{"formula": "Eu2Pt6Si", "sg": "C2/m", "xc": "PBEsol", "total magnetic moment per atom [Bohr magnetons per atom]": 1.5}
{"formula": "tetragonal Mn₃Sr₂Sb₂O₂", "sg": "#139", "case": "spins alternating (100) planes", "xc": "PBEsol", "total magnetic moment per atom [Bohr magnetons per atom]": 0.0}
{"formula": "monoclinic Ti₇C₂N₅", "sg": "#12", "xc": "PBEsol", "average volume per atom [Å³ per atom]": 9}
{"formula": "RuNi2AlC", "sg": "P4/mmm", "xc": "PBEsol", "average volume per atom [Å³ per atom]": 11}